formula  symmetry  theory  result
La2Ni4GeAs3  P-4m2, No. 115  DFT-r2SCAN  electric field gradient (EFG) V_zz at lanthanum nuclei -2.91 ×10²¹ V/m²; quadrupole asymmetry parameter for lanthanum 0.59; La NQCC (absolute value) 14.5 MHz; position of the highest-frequency peak in the lanthanum NQR spectrum 2.99 MHz; electric field gradient (EFG) V_zz at germanium nuclei -12.8 ×10²¹ V/m²; quadrupole asymmetry parameter for germanium 0.00
NiHI3  P-1  r2SCAN+U+rVV10  electric field gradient (EFG) V_zz at nickel nuclei 2.31 ×10²¹ V/m²; quadrupole asymmetry parameter for nickel 0.33; Ni NQCC (absolute value) 9.06 MHz; position of the highest-frequency peak in the nickel NQR spectrum 4.61 MHz; electric field gradient (EFG) V_zz at hydrogen nuclei 1.07 ×10²¹ V/m²; quadrupole asymmetry parameter for hydrogen 0.04
ordered K1.5Li0.5NpS3  C2/m, No. 12  r2SCAN+rVV10  electric field gradient (EFG) V_zz at lithium nuclei 0.031 ×10²¹ V/m²; quadrupole asymmetry parameter for lithium 0.34; Li NQCC (absolute value) 0.030 MHz; position of the highest-frequency peak in the lithium NQR spectrum 0.015 MHz
C7H5IO  P21/c, No. 14  r2SCAN+rVV10  electric field gradient (EFG) V_zz at oxygen nuclei -16.9 ×10²¹ V/m²; quadrupole asymmetry parameter for oxygen 0.29; O NQCC (absolute value) 10.5 MHz; position of the highest-frequency peak in the oxygen NQR spectrum 3.09 MHz; electric field gradient (EFG) V_zz at iodine nuclei 107 ×10²¹ V/m²; quadrupole asymmetry parameter for iodine 0.14
Tl3Ga9O2S13  P-6  DFT-r2SCAN  electric field gradient (EFG) V_zz at oxygen nuclei -10.5 ×10²¹ V/m²; quadrupole asymmetry parameter for oxygen 0.00; O NQCC (absolute value) 6.48 MHz; position of the highest-frequency peak in the oxygen NQR spectrum 1.94 MHz
SrAg2Sb2  P4/nmm, No. 129  r2SCAN+rVV10  electric field gradient (EFG) V_zz at strontium nuclei 2.24 ×10²¹ V/m²; quadrupole asymmetry parameter for strontium 0.00; Sr NQCC (absolute value) 16.5 MHz; position of the highest-frequency peak in the strontium NQR spectrum 2.75 MHz
Ta4NbRu  P4/mmm, No. 123  DFT-r2SCAN  electric field gradient (EFG) V_zz at niobium nuclei 1.92 ×10²¹ V/m²; quadrupole asymmetry parameter for niobium 0.00; Nb NQCC (absolute value) 14.8 MHz; position of the highest-frequency peak in the niobium NQR spectrum 2.47 MHz; electric field gradient (EFG) V_zz at ruthenium nuclei -7.72 ×10²¹ V/m²; quadrupole asymmetry parameter for ruthenium 0.00
K2FeSe2  Ibam, No. 72  r2SCAN+rVV10  electric field gradient (EFG) V_zz at potassium nuclei -0.92 ×10²¹ V/m²; quadrupole asymmetry parameter for potassium 0.18; K NQCC (absolute value) 1.33 MHz; position of the highest-frequency peak in the potassium NQR spectrum 0.671 MHz; electric field gradient (EFG) V_zz at iron nuclei -1.60 ×10²¹ V/m²; quadrupole asymmetry parameter for iron 0.12
Ni2CuZn8  C2/m, No. 12  DFT-r2SCAN  electric field gradient (EFG) V_zz at nickel nuclei 1.14 ×10²¹ V/m²; quadrupole asymmetry parameter for nickel 0.71; Ni NQCC (absolute value) 4.48 MHz; position of the highest-frequency peak in the nickel NQR spectrum 2.42 MHz; electric field gradient (EFG) V_zz at copper nuclei -1.34 ×10²¹ V/m²; quadrupole asymmetry parameter for copper 0.59
YScMg4  Immm  DFT-r2SCAN  electric field gradient (EFG) V_zz at yttrium nuclei -2.87 ×10²¹ V/m²; quadrupole asymmetry parameter for yttrium 0.06; electric field gradient (EFG) V_zz at scandium nuclei -2.13 ×10²¹ V/m²; quadrupole asymmetry parameter for scandium 0.02; Sc NQCC (absolute value) 11.3 MHz; position of the highest-frequency peak in the scandium NQR spectrum 2.43 MHz
K6HBr3Cl2  C2/m, No. 12  r2SCAN+rVV10  electric field gradient (EFG) V_zz at hydrogen nuclei -0.007 ×10²¹ V/m²; quadrupole asymmetry parameter for hydrogen 0.41; H NQCC (absolute value) 0.0005 MHz; position of the highest-frequency peak in the hydrogen NQR spectrum 0.0004 MHz; electric field gradient (EFG) V_zz at chlorine nuclei -0.88 ×10²¹ V/m²; quadrupole asymmetry parameter for chlorine 0.01
Ti2Ni2Pd2InAl  P-4m2  DFT-r2SCAN  electric field gradient (EFG) V_zz at aluminum nuclei 0.44 ×10²¹ V/m²; quadrupole asymmetry parameter for aluminum 0.00; Al NQCC (absolute value) 1.55 MHz; position of the highest-frequency peak in the aluminum NQR spectrum 0.465 MHz